Simulation summary

At the r²SCAN+rVV10 level, Fd-3m C(100) on P63mc MoN(10-10) (remark: an idealized interface; this method failed its lab check) shows an inverse areal capacitance of the interface with ions free to relax of -1.2 m²/F and a static EOT adder with relaxed ions of -0.4 Å. According to a dielectric-dependent hybrid + SOC, the junction between LaGaO3 and LaAlO3, pseudomorphic on LaAlO3(001) (remark: this method failed a lab check: barrier for electrons) has a conduction band offset of LaAlO3 with respect to LaGaO3 of 0.193 eV. According to r2SCAN, amorphous Si1O1.71N0.19 on In2AsP (remark: a learned potential made the glass; this method failed its lab check) has a density ρ of the insulating film of 2.292 g/cm³ and a high-frequency dielectric constant of the insulator of 2.270. At the dielectric-dependent PBE0 level, the Ge–a-Nb2Si2O9 interface (remark: a learned potential made the glass; this method failed its lab check) shows a calculated forbidden gap width of the dielectric of 6.696 eV. At the r²SCAN+rVV10 level, I4/mcm CsN3(100) on Fm-3m BaSe(100) shows a work of separation of 0.37 J/m², a shortest interatomic distance across the interface of 2.76 Å and an interface dipole of -0.76 eV. At the r2SCAN level, AlCd on amorphous HfO2 (remark: a learned potential made the glass; this method failed a lab check: effective work function on HfO₂) shows an eWF of 3.456 eV. At the r²SCAN+rVV10 with HSE06 band edges level, Fm-3m HfN(100) on I41/amd YVO4(110) (remark: this method failed a lab check: a barrier's change between two metals on one substrate) shows a Schottky barrier height for electrons of 0.35 eV and a Schottky barrier height for holes of 4.11 eV. At the r²SCAN+rVV10 with HSE06 band edges level, R-3m MgCN2(01-12) on C2/c BiVO4(110) shows a valence band offset of MgCN2 with respect to BiVO4 of 0.86 eV and a conduction band offset of MgCN2 with respect to BiVO4 of 2.74 eV. According to r²SCAN+rVV10, F-43m NbRuSb(110) on P21/m HfSe3(001) has a work of separation of 1.23 J/m², a shortest interatomic distance across the interface of 2.56 Å and an interface dipole of -0.47 eV. At the a dielectric-dependent hybrid + SOC level, the junction between PbTi0.25Zr0.75O3 and PbSnO3, pseudomorphic on PbSnO3(001) (remark: this method failed a lab check: barrier for electrons) shows a conduction band offset of PbSnO3 with respect to PbTi0.25Zr0.75O3 of -0.499 eV. At the r²SCAN+rVV10 level, I4/m Ti5Se4(100) on Pm-3n Cr3Si(100) shows a work of separation of 2.00 J/m², a shortest interatomic distance across the interface of 2.34 Å and a contact potential difference Φ(Ti5Se4) − Φ(Cr3Si) of -0.74 eV. According to r²SCAN+rVV10, P6422 TaSi2(10-10) on P212121 KAs(001) (remark: this method failed a lab check: work of separation) has a work of separation of 1.22 J/m². According to r²SCAN+rVV10, P6322 Ni3N(0001) on P63/mmc TlInS2(0001) has a shortest interatomic distance across the interface of 2.56 Å and an interface dipole of 1.86 eV. At the r²SCAN+rVV10 level, Ce(111) bonded to WB(110) (α-MoB type) shows a work of separation of 3.53 J/m², an adhesion work (no more than twice the surface energy of the metal) of 2.87 J/m², a Young contact angle θY of 0 degrees and an equilibrium interfacial distance d0 of 2.13 Å. At the r²SCAN+rVV10 with dielectric-dependent hybrid r²SCAN band edges level, the I-42d CdSnP2(110)/P-4m2 AlInP2(100) [zincblende (110)] interface (remark: not checked against measurements) shows a valence band offset of CdSnP2 with respect to AlInP2 of 0.33 eV and a conduction band offset of CdSnP2 with respect to AlInP2 of -0.75 eV. At the r²SCAN+rVV10 with HSE06 band edges level, monolayer ZrS3 stacked on monolayer Cu2WS4 shows a conduction band offset of ZrS3 with respect to Cu2WS4 of -0.743 eV. According to r²SCAN+rVV10, Cr(110) bonded to Nb-terminated NbB2(0001) (aluminium diboride type) (remark: this method failed its lab check) has a work of separation of 4.59 J/m² and an adhesion work (no more than twice the surface energy of the metal) of 4.59 J/m². At the r²SCAN+rVV10 with HSE06 band edges level, a ZrN(100) contact to 1L PbI2 (remark: the sheet didn't stay whole; this method failed a lab check: a barrier's change between two contacts, against spectra) shows a Schottky barrier height for holes of 1.276 eV. At the r²SCAN+rVV10 with HSE06 band edges level, the F-43m InP(100)/Fm-3m PbS(100) interface shows a valence band offset of InP with respect to PbS of -0.24 eV. At the r2SCAN level, a film of TiH2 on ZnO(0001) shows an areal energy density of the interface of -2.48 J/m². At the r²SCAN+rVV10 level, Pm-3m LaMg(100) on P21/c HfO2(111) (remark: this method failed a lab check: work of separation) shows a work of separation of 1.36 J/m². At the r²SCAN+rVV10 level, monolayer ZrSe2 on HfTe2 shows an energy per unit area to separate the interface into unrelaxed slabs of 0.245 J/m², a monolayer–substrate separation of 3.505 Å, a contact work function of 4.860 eV and a ΔE_vac on adding the sheet of 0.344 eV. At the dielectric-dependent PBE0 level, the GaAs–a-Ta0.9Al0.1O2.4 interface (remark: a learned potential made the glass; this method failed its lab check) shows a calculated forbidden gap width of the dielectric of 5.747 eV. According to r²SCAN with HSE06 band edges, a film of Ti3Pt5 on Si(111) (remark: this method failed its lab check) has a Schottky barrier height for electrons of 0.72 eV and a Schottky barrier height for holes of 0.40 eV.